Compound  Space group  Case  Method  Remark  Result
O_i in a-In-Ga-Zn-O (In:Ga:Zn = 1:3:6)  -  at a site where it rests at charge 0 as a peroxide ion, with O bonded to Ga at 1.92 Å, Zn at 2.13 Å, Zn at 2.19 Å, and O bonded to Zn at 2.08 Å, Ga at 2.08 Å  HSE06 (relaxed in HSE06)  a learned potential made the glass; not checked against measurements, and a related check on crystals missed; one site in one model; a lower form of another sort isn't counted  charge-state transition level (0/-) under the CBM 0.85 eV; charge-state transition level (0/-) referenced to the VBM 1.77 eV
reaction Ru(dmbd)(CO)3* → Ru(CH3C(CH)C(CH2)CH3)(CO)3* + H* on Ru(0001) precovered with 7.5 H per nm²  -  1.59 nm² cell, dmbd: 2,3-dimethylbutadiene  harmonic transition-state theory on RPBE//rev-vdW-DF2  a ligand is bound by another atom than usual; DFT didn't follow the whole path; may be too fast, as any rise to the separated fragments isn't counted  log10 of the forward rate constant in s⁻¹ at 200 °C 7.5; log10 of the forward rate constant in s⁻¹ at 300 °C 8.6; log10 of the forward rate constant in s⁻¹ at 400 °C 9.4
amorphous In-Zn mixed oxide with a molar In-to-Zn ratio of 1:2  -  Zn atom (bonded to 4 O at 1.90 to 2.06 Å), quenched sample no. 1, free of defects  HSE06 on r²SCAN geometries  such values missed their lab check; a learned potential made the glass; the sign means little, as η is near 1  zinc-67 quadrupolar coupling C_Q -20.8 MHz
(Zn, W) co-doped rutile TiO2 with 1 Zn and 1 W on Ti sites in 8 formula units  -  most stable arrangement identified, unstressed, Cm (No. 8), ideal rutile frame with a ≤ b, mechanically clamped monodomain at 0 K  DFT (LDA)  the same calculation in r2SCAN+rVV10 missed its lab check; functionals give different space groups; the cell is polar, so this may be a frozen ferroelectric's response; undoped rutile TiO2 comes out much too soft  static relative permittivity εr (lowest principal value) 76.3; intermediate principal value of the static permittivity tensor 101; largest principal static dielectric constant 160
polar orthorhombic HfO2 (space group Pca2_1) with 6.25% of the cations replaced by Al and 6.25% by Ta  -  fully relaxed, single Hf28Al2Ta2O64 SQS  DFT-r2SCAN  -  orientationally averaged static dielectric constant, clamped cell 22.9; static dielectric constant along the long a axis at fixed strain 19.1; strain-clamped static dielectric constant εbb 25.2; κ along the polar axis c (static, fixed strain) 24.4
zincblende InP  F-43m  Ga_P, spin magnetic moments of 0 and 1 μB in charge states +4 and +3, respectively, metastable in charge state +3  DD-r²SCAN  it has rearranged away from the named sites; one charge is never the lowest (negative U)  charge-state transition level (4+/3+) referenced to the VBM 0.33 eV; charge-state transition level (4+/3+) under the CBM 1.15 eV
WSSe/MoSe2 heterobilayer with AbA BcB stacking (top layer Se-W-S from the bottom up)  -  stacking listed bottom to top, anions in uppercase, layers strained to a common in-plane lattice constant  optB86b-vdW  not checked against measurements  electrostatic potential step Δφ across the slab (vacuum above minus below) -725.3 mV; interlayer shear phonon frequency with the layers treated as rigid 16.0 cm^-1; wavenumber of the rigid-layer breathing mode 27.6 cm^-1
the gas-phase reaction NbCl4(SMe) → NbCl4 + SMe  -  -  r²SCAN-D4//PBE0-D3(BJ)  not checked against measurements  bond dissociation energy at 298 K (as an enthalpy) 214.6 kJ/mol
a-InGaZnO (In:Ga:Zn = 2:1:1)  -  O atom (bonded to 2 Ga and 2 Zn; 2.86 Å from the defect) at an O vacancy holding one H (charge +1; as H on metal; the missing O was bonded to 1 Ga and 2 Zn; nearest metals Ga at 1.9 Å, Zn at 2.0 Å, Zn at 2.8 Å, Zn at 3.0 Å and Zn at 3.3 Å)  LAK on r²SCAN geometries  such values missed their lab check; a learned potential made the glass; the sign means little, as η is near 1  ¹⁷O C_Q 2.11 MHz
bare C54-TiSi2(001)  -  C atom (in C5H5Co; bonded to H, 2 C and Co; one of 5 alike) of reacted CoCp(CO)2 (split into C5H5Co (on Si and Ti), CO (on Ti) and CO (on Si and Ti)), coverage 0.64 per nm²  r²SCAN ΔSCF on r²SCAN+rVV10 geometries  not checked against measurements; the thin slab distorts; the surface is metastable, as it has a lower form; other products may be lower  core-level C 1s binding-energy shift (relative to C bonded to H, 2 C and Co in gaseous CoCp(CO)2, after adding the adsorbate-free surface's work function) -2.63 eV; initial-state part of the C 1s shift (relative to C bonded to H, 2 C and Co in gaseous CoCp(CO)2, after adding the adsorbate-free surface's work function) -0.36 eV; final-state (screening) part of the C 1s shift (relative to C bonded to H, 2 C and Co in gaseous CoCp(CO)2, after adding the adsorbate-free surface's work function) -2.27 eV
bare Co(0001) surface  -  O atom (in ClMoO2; bonded to Mo) of reacted MoO2Cl2 (split into ClMoO2 (on Co) and Cl (on Co)), adsorption density 1.19 nm⁻²  PBEsol ΔSCF on r²SCAN+rVV10 geometries  not checked against measurements; other products may be lower  ΔEB(O 1s) relative to Mo-bonded O in MoO2Cl2 gas with the surface's pre-adsorption work function added -3.40 eV
the reaction CHNH* → CNH* + H* on Mo/N-terminated β-Mo2N(001)  -  -  rev-vdW-DF2  this method missed its lab check  energy barrier for the surface reaction from the adsorbed initial state 0.58 eV
the gas-phase ion-pair formation e⁻ + Me2S → SMe⁻ + CH3⁺ + e⁻  -  parent molecule: dimethyl sulfide  B2GP-PLYP-D3(BJ)//ωB97X-D3(BJ)  not checked against measurements  thermochemical threshold at 0 K 11.04 eV
monoclinic HfO2  P21/c  Re on Hf's site, net spin 3 μB at charge -2 and 2 μB at charge -3, in a metastable form at charge -3  HISS  one charge is never the lowest (negative U); the spin is unsure; the host also self-traps holes; such values missed their lab check  emission linewidth at 0 K for hole capture by the -3 charge state 0.49 eV
gaseous Al(dmap)(CH3)2  -  10 Pa in 100 Pa of N2, dmap: 1-dimethylamino-2-propoxide  unimolecular rate theory on ωB97M-V//PBE0-D3(BJ)  this method missed its lab check on main-group rates  log10(k_tot/s⁻¹) for one-step unimolecular decomposition at 100 °C -21.8; log10(k_tot/s⁻¹) for one-step unimolecular decomposition at 200 °C -14.4; log10(k_tot/s⁻¹) for one-step unimolecular decomposition at 300 °C -9.6; log10(k_tot/s⁻¹) for one-step unimolecular decomposition at 400 °C -5.7; temperature for a total one-step unimolecular decomposition rate of 0.01 s⁻¹ 520 °C
orthorhombic IrCa5  Pnma  structure optimized with r2SCAN, axes chosen so that b > a > c  r²SCAN+SOC  -  ρλ along the a axis at constant λ 31.8 ×10⁻¹⁶ Ω m²; (ρ₀λ)_b, constant mean free path 33.3 ×10⁻¹⁶ Ω m²; product of bulk resistivity and electron mean free path for current along c, with constant mean free path 30.9 ×10⁻¹⁶ Ω m²; ρλ (constant λ, from direction-averaged σ) 32.0 ×10⁻¹⁶ Ω m²